Task: estimate the r²SCAN + T-matrix and Boltzmann transport result for a vacant O lattice site in zinc(II) oxide (charge +2, no free-carrier scattering, 1e20 defects/cm³, 300 K, relaxation-time approximation) (remark: this method missed its lab check on dopants that give free carriers; the defect's scattering is probably a little low; a lower structure may have been missed; this charge state may not be the stable one).
Answer: phonon frequency at 50% thermal conductivity accumulation 1.8 THz and cutoff phonon mean free path for 50% accumulation of κ_lat 68 nm

Task: estimate the HSE06-D3//r²SCAN+rVV10 result for CH3I/α-cristobalite SiO2(101), single-silanol density 4.9 nm⁻² (coverage 0.61 per nm², intact) (remark: the same calculation in r2SCAN+rVV10 missed its lab check).
Answer: binding energy to the surface (negative if bound) -0.52 eV